Relaxed structures from a DFT study of the etch step (*Ge)2(*GeF)GeF + Cl(g) → (*Ge)2GeClF + *GeF• (Cl• breaking the Ge-Ge dimer bond) on Ge(100)-(2×1), with one F on each dimer atom

They can include metastable forms and reference structures, such as a clean host or a free molecule. Learned potentials proposed many of the starting structures, and made any amorphous part.

A slab (ClF8Ge56H16), relaxed in r2SCAN+rVV10 with the first 32 atoms held:
81
Lattice="11.3135 0 0 0 11.3135 0 0 0 25" pbc="T T F"
H 3.677 0.849 6.007
H 9.331 0.846 6
H 4.808 1.98 6.007
H 10.467 1.982 6
H 0.846 3.674 6
H 6.505 3.677 6.007
H 1.982 4.811 6
H 7.637 4.808 6.007
H 3.674 6.503 6
H 9.334 6.505 6.007
H 4.811 7.639 6
H 10.465 7.637 6.007
H 0.849 9.334 6.007
H 6.503 9.331 6
H 1.98 10.465 6.007
H 7.639 10.467 6
Ge 2.828 0 6.937
Ge 8.485 0 6.937
Ge 0 2.828 6.937
Ge 5.657 2.828 6.937
Ge 2.828 5.657 6.937
Ge 8.485 5.657 6.937
Ge 0 8.485 6.937
Ge 5.657 8.485 6.937
Ge 1.414 1.414 8.352
Ge 7.071 1.414 8.352
Ge 4.243 4.243 8.352
Ge 9.899 4.243 8.352
Ge 1.414 7.071 8.352
Ge 7.071 7.071 8.352
Ge 4.243 9.899 8.352
Ge 9.899 9.899 8.352
Ge 11.298 0.019 9.758
Ge 2.81 2.849 9.766
Ge 8.494 2.817 9.764
Ge 0.022 5.642 9.753
Ge 5.642 5.663 9.762
Ge 2.85 8.458 9.763
Ge 8.469 8.509 9.761
Ge 5.674 11.306 9.757
Ge 4.246 1.418 11.107
Ge 7.054 4.233 11.126
Ge 9.907 7.075 11.088
Ge 1.417 9.901 11.093
Ge 9.898 1.411 11.228
Ge 1.396 4.235 11.239
Ge 4.242 7.044 11.241
Ge 7.074 9.916 11.231
Ge 2.814 0.026 12.482
Ge 5.629 2.826 12.536
Ge 8.5 5.658 12.463
Ge 0.004 8.495 12.477
Ge 8.49 0.02 12.7
Ge 0.013 2.808 12.71
Ge 2.811 5.633 12.719
Ge 5.659 8.483 12.659
Ge 1.575 1.45 14.042
Ge 9.839 4.288 14.009
Ge 7.15 7.044 13.96
Ge 1.348 7.127 14.021
Ge 4.16 9.92 13.964
Ge 9.988 9.884 14.004
Ge 7.021 1.472 14.053
Ge 4.26 4.166 14.1
Ge 10.776 6.178 15.249
Ge 9.021 7.987 15.246
Ge 5.206 0.359 15.273
Ge 7.955 3.382 15.292
Ge 6.199 5.203 15.264
Ge 2.294 9.014 15.254
Ge 0.581 10.864 15.25
Ge 3.768 2.353 15.787
F 2.322 2.307 16.76
F 5.845 5.922 16.8
F 5.798 11.013 16.764
F 8.481 2.961 16.886
F 11.219 5.752 16.869
F 8.56 8.405 16.859
F 2.776 8.579 16.861
F 0.066 11.201 16.867
Cl 5.138 3.006 17.378

A slab (ClF8Ge56H16), relaxed in r2SCAN+rVV10 with the first 32 atoms held:
81
Lattice="11.3135 0 0 0 11.3135 0 0 0 25" pbc="T T F"
H 3.677 0.849 6.007
H 9.331 0.846 6
H 4.808 1.98 6.007
H 10.467 1.982 6
H 0.846 3.674 6
H 6.505 3.677 6.007
H 1.982 4.811 6
H 7.637 4.808 6.007
H 3.674 6.503 6
H 9.334 6.505 6.007
H 4.811 7.639 6
H 10.465 7.637 6.007
H 0.849 9.334 6.007
H 6.503 9.331 6
H 1.98 10.465 6.007
H 7.639 10.467 6
Ge 2.828 0 6.937
Ge 8.485 0 6.937
Ge 0 2.828 6.937
Ge 5.657 2.828 6.937
Ge 2.828 5.657 6.937
Ge 8.485 5.657 6.937
Ge 0 8.485 6.937
Ge 5.657 8.485 6.937
Ge 1.414 1.414 8.352
Ge 7.071 1.414 8.352
Ge 4.243 4.243 8.352
Ge 9.899 4.243 8.352
Ge 1.414 7.071 8.352
Ge 7.071 7.071 8.352
Ge 4.243 9.899 8.352
Ge 9.899 9.899 8.352
Ge 11.29 0.017 9.762
Ge 2.822 2.843 9.763
Ge 8.493 2.811 9.758
Ge 0.027 5.635 9.764
Ge 5.637 5.675 9.767
Ge 2.842 8.464 9.754
Ge 8.467 8.502 9.761
Ge 5.668 11.306 9.766
Ge 4.253 1.432 11.129
Ge 7.068 4.239 11.109
Ge 9.899 7.069 11.094
Ge 1.411 9.893 11.091
Ge 9.883 1.412 11.233
Ge 1.441 4.244 11.243
Ge 4.25 7.089 11.239
Ge 7.072 9.901 11.231
Ge 5.66 2.857 12.539
Ge 8.462 5.671 12.482
Ge 11.305 8.483 12.479
Ge 2.828 11.3 12.466
Ge 0.003 2.827 12.662
Ge 2.852 5.675 12.72
Ge 5.676 8.472 12.712
Ge 8.466 11.311 12.705
Ge 1.444 1.339 13.963
Ge 9.882 4.328 13.967
Ge 7.038 6.911 14.041
Ge 1.361 7.14 14.024
Ge 9.917 9.813 14.009
Ge 4.201 9.964 14.013
Ge 7.016 1.47 14.06
Ge 4.322 4.229 14.101
Ge 5.106 0.536 15.297
Ge 3.285 2.291 15.267
Ge 8.128 3.286 15.279
Ge 10.789 6.193 15.258
Ge 8.938 7.906 15.255
Ge 2.31 9.026 15.252
Ge 0.501 10.78 15.25
Ge 6.134 4.724 15.788
F 2.571 2.646 16.804
F 8.786 2.697 16.771
F 6.172 6.172 16.759
F 5.52 0.011 16.893
F 11.22 5.71 16.865
F 8.599 8.418 16.872
F 2.734 8.581 16.872
F 0.085 11.241 16.864
Cl 5.486 3.353 17.381

A slab (ClF8Ge56H16), relaxed in r2SCAN+rVV10 with the first 32 atoms held:
81
Lattice="11.3135 0 0 0 11.3135 0 0 0 25" pbc="T T F"
H 3.677 0.849 6.007
H 9.331 0.846 6
H 4.808 1.98 6.007
H 10.467 1.982 6
H 0.846 3.674 6
H 6.505 3.677 6.007
H 1.982 4.811 6
H 7.637 4.808 6.007
H 3.674 6.503 6
H 9.334 6.505 6.007
H 4.811 7.639 6
H 10.465 7.637 6.007
H 0.849 9.334 6.007
H 6.503 9.331 6
H 1.98 10.465 6.007
H 7.639 10.467 6
Ge 2.828 0 6.937
Ge 8.485 0 6.937
Ge 0 2.828 6.937
Ge 5.657 2.828 6.937
Ge 2.828 5.657 6.937
Ge 8.485 5.657 6.937
Ge 0 8.485 6.937
Ge 5.657 8.485 6.937
Ge 1.414 1.414 8.352
Ge 7.071 1.414 8.352
Ge 4.243 4.243 8.352
Ge 9.899 4.243 8.352
Ge 1.414 7.071 8.352
Ge 7.071 7.071 8.352
Ge 4.243 9.899 8.352
Ge 9.899 9.899 8.352
Ge 11.298 0.016 9.769
Ge 2.818 2.84 9.774
Ge 8.515 2.798 9.773
Ge 0.004 5.643 9.764
Ge 5.636 5.677 9.76
Ge 2.842 8.471 9.766
Ge 8.474 8.496 9.774
Ge 5.67 11.31 9.763
Ge 4.265 1.426 11.135
Ge 7.071 4.243 11.086
Ge 9.887 7.049 11.135
Ge 1.416 9.898 11.114
Ge 1.382 4.228 11.214
Ge 4.239 7.075 11.232
Ge 7.085 9.931 11.214
Ge 9.911 1.402 11.257
Ge 5.716 2.838 12.53
Ge 8.476 5.597 12.53
Ge 0.003 8.472 12.506
Ge 2.842 11.31 12.506
Ge 8.456 0.025 12.733
Ge 11.288 2.857 12.733
Ge 2.788 5.647 12.661
Ge 5.666 8.525 12.661
Ge 1.459 1.36 14.015
Ge 4.233 4.157 13.956
Ge 1.365 7.103 14.031
Ge 7.156 7.081 13.955
Ge 4.21 9.948 14.031
Ge 9.954 9.854 14.015
Ge 7.153 1.615 14.097
Ge 9.697 4.159 14.098
Ge 5.209 0.557 15.225
Ge 5.594 5.72 15.223
Ge 10.757 6.104 15.225
F 9.966 1.347 15.331
Ge 3.356 2.281 15.264
Ge 9.033 7.957 15.264
Ge 2.304 9.01 15.288
Ge 0.525 10.789 15.268
F 4.422 6.891 15.8
Ge 8.744 2.569 15.946
F 5.616 0.135 16.862
F 2.938 2.78 16.873
F 11.179 5.697 16.861
F 8.534 8.375 16.873
F 2.64 8.673 16.949
F 0.221 11.094 16.946
Cl 6.479 4.835 16.974

A slab (ClF8Ge56H16, net moment 1 μB), relaxed in r2SCAN+rVV10 with the first 32 atoms held:
81
Lattice="11.3135 0 0 0 11.3135 0 0 0 25" pbc="T T F"
H 3.677 0.848 6.007
H 9.331 0.846 6
H 4.808 1.98 6.007
H 10.467 1.982 6
H 0.846 3.674 6
H 6.505 3.677 6.007
H 1.982 4.811 6
H 7.637 4.808 6.007
H 3.674 6.503 6
H 9.334 6.505 6.007
H 4.811 7.639 6
H 10.465 7.637 6.007
H 0.848 9.334 6.007
H 6.503 9.331 6
H 1.98 10.465 6.007
H 7.639 10.467 6
Ge 2.828 0 6.937
Ge 8.485 0 6.937
Ge 0 2.828 6.937
Ge 5.657 2.828 6.937
Ge 2.828 5.657 6.937
Ge 8.485 5.657 6.937
Ge 0 8.485 6.937
Ge 5.657 8.485 6.937
Ge 1.414 1.414 8.352
Ge 7.071 1.414 8.352
Ge 4.243 4.243 8.352
Ge 9.899 4.243 8.352
Ge 1.414 7.071 8.352
Ge 7.071 7.071 8.352
Ge 4.243 9.899 8.352
Ge 9.899 9.899 8.352
Ge 11.298 0.015 9.765
Ge 2.823 2.839 9.76
Ge 8.513 2.801 9.759
Ge 0.004 5.643 9.754
Ge 5.631 5.683 9.754
Ge 2.841 8.472 9.761
Ge 8.475 8.49 9.761
Ge 5.67 11.309 9.754
Ge 4.256 1.418 11.131
Ge 7.07 4.243 11.075
Ge 9.895 7.057 11.131
Ge 1.414 9.899 11.116
Ge 1.403 4.239 11.201
Ge 4.237 7.077 11.238
Ge 7.074 9.911 11.201
Ge 9.904 1.409 11.251
Ge 5.692 2.862 12.498
Ge 8.452 5.621 12.498
Ge 0.002 8.476 12.501
Ge 2.837 11.311 12.501
Ge 2.79 5.653 12.65
Ge 5.661 8.524 12.65
Ge 0.02 2.834 12.678
Ge 8.48 11.293 12.678
Ge 1.462 1.356 14.024
Ge 7.022 1.462 14.004
Ge 4.231 4.165 13.96
Ge 9.851 4.291 14.004
Ge 1.376 7.121 14.032
Ge 7.149 7.083 13.96
Ge 4.192 9.937 14.032
Ge 9.957 9.852 14.024
Ge 5.145 0.517 15.241
Ge 5.598 5.715 15.222
Ge 10.796 6.169 15.241
Ge 3.348 2.29 15.258
Ge 9.023 7.965 15.258
Ge 2.308 9.005 15.271
Ge 0.529 10.784 15.26
F 9.877 1.436 15.45
Ge 8.61 2.703 15.447
F 4.441 6.872 15.852
F 5.628 0.132 16.865
F 2.95 2.781 16.874
Cl 6.523 4.791 16.943
F 11.182 5.686 16.865
F 8.532 8.363 16.874
F 2.633 8.68 16.939
F 0.212 11.101 16.933

A slab (ClF8Ge56H16), relaxed in r2SCAN+rVV10 with the first 32 atoms held:
81
Lattice="11.3135 0 0 0 11.3135 0 0 0 27.5" pbc="T T F"
H 3.677 0.849 6.007
H 9.331 0.846 6
H 4.808 1.98 6.007
H 10.467 1.982 6
H 0.846 3.674 6
H 6.505 3.677 6.007
H 1.982 4.811 6
H 7.637 4.808 6.007
H 3.674 6.503 6
H 9.334 6.505 6.007
H 4.811 7.639 6
H 10.465 7.637 6.007
H 0.849 9.334 6.007
H 6.503 9.331 6
H 1.98 10.465 6.007
H 7.639 10.467 6
Ge 2.828 0 6.937
Ge 8.485 0 6.937
Ge 0 2.828 6.937
Ge 5.657 2.828 6.937
Ge 2.828 5.657 6.937
Ge 8.485 5.657 6.937
Ge 0 8.485 6.937
Ge 5.657 8.485 6.937
Ge 1.414 1.414 8.352
Ge 7.071 1.414 8.352
Ge 4.243 4.243 8.352
Ge 9.899 4.243 8.352
Ge 1.414 7.071 8.352
Ge 7.071 7.071 8.352
Ge 4.243 9.899 8.352
Ge 9.899 9.899 8.352
Ge 11.298 0.019 9.758
Ge 2.81 2.849 9.766
Ge 8.494 2.817 9.765
Ge 0.022 5.642 9.753
Ge 5.642 5.663 9.762
Ge 2.85 8.458 9.763
Ge 8.469 8.509 9.761
Ge 5.674 11.306 9.757
Ge 4.246 1.418 11.107
Ge 7.054 4.233 11.126
Ge 9.907 7.075 11.088
Ge 1.417 9.901 11.093
Ge 9.898 1.411 11.228
Ge 1.396 4.235 11.239
Ge 4.242 7.044 11.241
Ge 7.074 9.916 11.231
Ge 2.814 0.026 12.482
Ge 5.629 2.826 12.536
Ge 8.5 5.658 12.464
Ge 0.004 8.495 12.477
Ge 8.49 0.02 12.7
Ge 0.013 2.808 12.71
Ge 2.811 5.633 12.719
Ge 5.659 8.483 12.659
Ge 1.575 1.45 14.042
Ge 9.839 4.288 14.009
Ge 7.15 7.044 13.96
Ge 1.348 7.127 14.021
Ge 4.16 9.92 13.964
Ge 9.988 9.884 14.004
Ge 7.021 1.472 14.053
Ge 4.26 4.166 14.1
Ge 10.776 6.178 15.249
Ge 9.021 7.987 15.246
Ge 5.206 0.359 15.273
Ge 7.955 3.382 15.292
Ge 6.199 5.203 15.264
Ge 2.294 9.014 15.254
Ge 0.581 10.864 15.25
Ge 3.768 2.353 15.787
F 2.322 2.307 16.76
F 5.845 5.922 16.8
F 5.797 11.013 16.764
F 8.481 2.961 16.886
F 11.219 5.752 16.869
F 8.56 8.405 16.859
F 2.776 8.579 16.861
F 0.066 11.201 16.867
Cl 5.138 3.006 17.378

A slab (ClF8Ge56H16), relaxed in r2SCAN+rVV10 with the first 32 atoms held:
81
Lattice="11.3135 0 0 0 11.3135 0 0 0 27.5" pbc="T T F"
H 3.677 0.849 6.007
H 9.331 0.846 6
H 4.808 1.98 6.007
H 10.467 1.982 6
H 0.846 3.674 6
H 6.505 3.677 6.007
H 1.982 4.811 6
H 7.637 4.808 6.007
H 3.674 6.503 6
H 9.334 6.505 6.007
H 4.811 7.639 6
H 10.465 7.637 6.007
H 0.849 9.334 6.007
H 6.503 9.331 6
H 1.98 10.465 6.007
H 7.639 10.467 6
Ge 2.828 0 6.937
Ge 8.485 0 6.937
Ge 0 2.828 6.937
Ge 5.657 2.828 6.937
Ge 2.828 5.657 6.937
Ge 8.485 5.657 6.937
Ge 0 8.485 6.937
Ge 5.657 8.485 6.937
Ge 1.414 1.414 8.352
Ge 7.071 1.414 8.352
Ge 4.243 4.243 8.352
Ge 9.899 4.243 8.352
Ge 1.414 7.071 8.352
Ge 7.071 7.071 8.352
Ge 4.243 9.899 8.352
Ge 9.899 9.899 8.352
Ge 11.29 0.017 9.762
Ge 2.822 2.843 9.764
Ge 8.493 2.811 9.758
Ge 0.027 5.635 9.764
Ge 5.637 5.675 9.767
Ge 2.843 8.464 9.754
Ge 8.467 8.502 9.761
Ge 5.668 11.306 9.766
Ge 4.253 1.433 11.129
Ge 7.068 4.239 11.109
Ge 9.899 7.069 11.094
Ge 1.411 9.893 11.09
Ge 9.883 1.412 11.232
Ge 1.442 4.244 11.243
Ge 4.25 7.089 11.239
Ge 7.072 9.901 11.231
Ge 5.66 2.857 12.539
Ge 8.462 5.67 12.482
Ge 11.305 8.483 12.479
Ge 2.828 11.3 12.466
Ge 0.003 2.827 12.662
Ge 2.852 5.675 12.72
Ge 5.676 8.472 12.712
Ge 8.466 11.311 12.705
Ge 1.443 1.338 13.963
Ge 9.881 4.328 13.967
Ge 7.037 6.911 14.041
Ge 1.361 7.14 14.024
Ge 9.917 9.813 14.009
Ge 4.201 9.964 14.013
Ge 7.016 1.469 14.059
Ge 4.322 4.229 14.102
Ge 5.106 0.536 15.297
Ge 3.285 2.291 15.267
Ge 8.128 3.285 15.279
Ge 10.788 6.192 15.258
Ge 8.938 7.905 15.254
Ge 2.31 9.026 15.253
Ge 0.501 10.78 15.25
Ge 6.134 4.723 15.789
F 2.571 2.644 16.805
F 8.786 2.696 16.77
F 6.174 6.172 16.758
F 5.52 0.012 16.893
F 11.22 5.71 16.865
F 8.598 8.418 16.871
F 2.735 8.581 16.873
F 0.084 11.241 16.864
Cl 5.487 3.354 17.383

A slab (ClF8Ge56H16), relaxed in r2SCAN+rVV10 with the first 32 atoms held:
81
Lattice="11.3135 0 0 0 11.3135 0 0 0 27.5" pbc="T T F"
H 3.677 0.849 6.007
H 9.331 0.846 6
H 4.808 1.98 6.007
H 10.467 1.982 6
H 0.846 3.674 6
H 6.505 3.677 6.007
H 1.982 4.811 6
H 7.637 4.808 6.007
H 3.674 6.503 6
H 9.334 6.505 6.007
H 4.811 7.639 6
H 10.465 7.637 6.007
H 0.849 9.334 6.007
H 6.503 9.331 6
H 1.98 10.465 6.007
H 7.639 10.467 6
Ge 2.828 0 6.937
Ge 8.485 0 6.937
Ge 0 2.828 6.937
Ge 5.657 2.828 6.937
Ge 2.828 5.657 6.937
Ge 8.485 5.657 6.937
Ge 0 8.485 6.937
Ge 5.657 8.485 6.937
Ge 1.414 1.414 8.352
Ge 7.071 1.414 8.352
Ge 4.243 4.243 8.352
Ge 9.899 4.243 8.352
Ge 1.414 7.071 8.352
Ge 7.071 7.071 8.352
Ge 4.243 9.899 8.352
Ge 9.899 9.899 8.352
Ge 11.298 0.016 9.769
Ge 2.818 2.84 9.774
Ge 8.515 2.798 9.773
Ge 0.004 5.643 9.764
Ge 5.636 5.677 9.76
Ge 2.842 8.471 9.766
Ge 8.474 8.496 9.774
Ge 5.67 11.31 9.763
Ge 4.265 1.426 11.135
Ge 7.071 4.243 11.086
Ge 9.887 7.049 11.135
Ge 1.416 9.898 11.114
Ge 1.382 4.228 11.214
Ge 4.239 7.075 11.232
Ge 7.085 9.931 11.214
Ge 9.911 1.402 11.257
Ge 5.716 2.838 12.53
Ge 8.476 5.597 12.53
Ge 0.003 8.472 12.506
Ge 2.842 11.31 12.506
Ge 8.456 0.025 12.733
Ge 11.288 2.858 12.733
Ge 2.788 5.647 12.661
Ge 5.666 8.525 12.661
Ge 1.459 1.36 14.015
Ge 4.233 4.157 13.956
Ge 1.365 7.103 14.031
Ge 7.156 7.081 13.955
Ge 4.21 9.948 14.031
Ge 9.954 9.854 14.015
Ge 7.153 1.615 14.097
Ge 9.697 4.159 14.098
Ge 5.209 0.557 15.225
Ge 5.594 5.72 15.223
Ge 10.757 6.104 15.225
F 9.966 1.347 15.331
Ge 3.356 2.281 15.264
Ge 9.033 7.957 15.264
Ge 2.304 9.01 15.288
Ge 0.525 10.789 15.268
F 4.422 6.891 15.8
Ge 8.744 2.569 15.946
F 5.616 0.135 16.862
F 2.938 2.78 16.873
F 11.179 5.697 16.861
F 8.534 8.375 16.873
F 2.64 8.673 16.949
F 0.221 11.094 16.946
Cl 6.479 4.835 16.974

A slab (ClF8Ge56H16, net moment 1 μB), relaxed in r2SCAN+rVV10 with the first 32 atoms held:
81
Lattice="11.3135 0 0 0 11.3135 0 0 0 27.5" pbc="T T F"
H 3.677 0.848 6.007
H 9.331 0.846 6
H 4.808 1.98 6.007
H 10.467 1.982 6
H 0.846 3.674 6
H 6.505 3.677 6.007
H 1.982 4.811 6
H 7.637 4.808 6.007
H 3.674 6.503 6
H 9.334 6.505 6.007
H 4.811 7.639 6
H 10.465 7.637 6.007
H 0.848 9.334 6.007
H 6.503 9.331 6
H 1.98 10.465 6.007
H 7.639 10.467 6
Ge 2.828 0 6.937
Ge 8.485 0 6.937
Ge 0 2.828 6.937
Ge 5.657 2.828 6.937
Ge 2.828 5.657 6.937
Ge 8.485 5.657 6.937
Ge 0 8.485 6.937
Ge 5.657 8.485 6.937
Ge 1.414 1.414 8.352
Ge 7.071 1.414 8.352
Ge 4.243 4.243 8.352
Ge 9.899 4.243 8.352
Ge 1.414 7.071 8.352
Ge 7.071 7.071 8.352
Ge 4.243 9.899 8.352
Ge 9.899 9.899 8.352
Ge 11.298 0.015 9.765
Ge 2.823 2.839 9.76
Ge 8.513 2.801 9.759
Ge 0.004 5.643 9.754
Ge 5.631 5.683 9.754
Ge 2.841 8.472 9.76
Ge 8.475 8.49 9.761
Ge 5.67 11.309 9.754
Ge 4.256 1.418 11.131
Ge 7.07 4.243 11.075
Ge 9.895 7.057 11.131
Ge 1.414 9.899 11.116
Ge 1.403 4.239 11.201
Ge 4.237 7.077 11.238
Ge 7.074 9.911 11.201
Ge 9.904 1.409 11.251
Ge 5.692 2.862 12.498
Ge 8.452 5.621 12.498
Ge 0.002 8.476 12.501
Ge 2.837 11.311 12.501
Ge 2.79 5.653 12.65
Ge 5.661 8.524 12.65
Ge 0.02 2.834 12.678
Ge 8.48 11.293 12.678
Ge 1.462 1.356 14.024
Ge 7.022 1.462 14.004
Ge 4.231 4.165 13.96
Ge 9.851 4.291 14.004
Ge 1.376 7.121 14.032
Ge 7.149 7.083 13.96
Ge 4.192 9.937 14.032
Ge 9.957 9.852 14.024
Ge 5.145 0.517 15.241
Ge 5.598 5.715 15.222
Ge 10.796 6.169 15.241
Ge 3.348 2.29 15.258
Ge 9.023 7.965 15.258
Ge 2.308 9.005 15.271
Ge 0.529 10.784 15.26
F 9.877 1.436 15.45
Ge 8.61 2.703 15.447
F 4.441 6.872 15.852
F 5.628 0.132 16.865
F 2.95 2.781 16.874
Cl 6.523 4.791 16.943
F 11.182 5.686 16.865
F 8.532 8.363 16.874
F 2.633 8.68 16.939
F 0.212 11.101 16.933

A slab (ClF8Ge56H16), relaxed in r2SCAN+rVV10 with the first 32 atoms held:
81
Lattice="11.3135 0 0 0 11.3135 0 0 0 27.5" pbc="T T F"
H 3.677 0.849 6.007
H 9.331 0.846 6
H 4.808 1.98 6.007
H 10.467 1.982 6
H 0.846 3.674 6
H 6.505 3.677 6.007
H 1.982 4.811 6
H 7.637 4.808 6.007
H 3.674 6.503 6
H 9.334 6.505 6.007
H 4.811 7.639 6
H 10.465 7.637 6.007
H 0.849 9.334 6.007
H 6.503 9.331 6
H 1.98 10.465 6.007
H 7.639 10.467 6
Ge 2.828 0 6.937
Ge 8.485 0 6.937
Ge 0 2.828 6.937
Ge 5.657 2.828 6.937
Ge 2.828 5.657 6.937
Ge 8.485 5.657 6.937
Ge 0 8.485 6.937
Ge 5.657 8.485 6.937
Ge 1.414 1.414 8.352
Ge 7.071 1.414 8.352
Ge 4.243 4.243 8.352
Ge 9.899 4.243 8.352
Ge 1.414 7.071 8.352
Ge 7.071 7.071 8.352
Ge 4.243 9.899 8.352
Ge 9.899 9.899 8.352
Ge 11.297 0.016 9.767
Ge 2.819 2.841 9.774
Ge 8.515 2.799 9.772
Ge 0.006 5.644 9.764
Ge 5.637 5.676 9.76
Ge 2.842 8.472 9.766
Ge 8.473 8.495 9.774
Ge 5.67 11.308 9.764
Ge 4.267 1.427 11.134
Ge 7.071 4.242 11.086
Ge 9.886 7.047 11.134
Ge 1.415 9.899 11.112
Ge 1.388 4.233 11.216
Ge 4.239 7.075 11.231
Ge 7.081 9.925 11.216
Ge 9.911 1.403 11.255
Ge 2.84 -0.001 12.504
Ge 5.716 2.838 12.532
Ge 8.475 5.598 12.532
Ge 0.001 8.473 12.504
Ge 8.449 0.026 12.724
Ge 11.288 2.864 12.724
Ge 2.792 5.655 12.667
Ge 5.658 8.521 12.667
Ge 1.461 1.374 14.006
Ge 4.238 4.168 13.961
Ge 1.36 7.108 14.035
Ge 7.146 7.075 13.961
Ge 9.939 9.853 14.006
Ge 4.205 9.953 14.035
Ge 7.163 1.619 14.094
Ge 9.694 4.15 14.094
Ge 5.21 0.564 15.222
Ge 10.749 6.103 15.222
F 9.965 1.348 15.338
Ge 3.357 2.288 15.26
Ge 5.726 5.588 15.252
Ge 9.026 7.957 15.26
Ge 2.261 9.052 15.274
Ge 0.486 10.827 15.251
Ge 8.738 2.576 15.961
F 6.808 4.506 16.129
Cl 4.652 6.662 16.752
F 5.607 0.133 16.859
F 2.939 2.779 16.872
F 11.18 5.707 16.859
F 8.534 8.375 16.871
F 0.213 11.101 16.939
F 2.574 8.739 16.951
